First-principles data

| Crystal | System | Theory | Remark | σ_max (total electron-impact ionization) [Å²] |
|---|---|---|---|---|
| gaseous Sn(O)Me2 | name: dimethyloxotin | binary-encounter-Bethe (BEB) theory on Hartree-Fock orbitals with an ωB97M-V threshold | this method missed its lab check | 11.9 |